Calculated properties

Gd2Bi2S3O3 (Cm) / LC-ωPBE / largest on-site spin moment 6.809 μB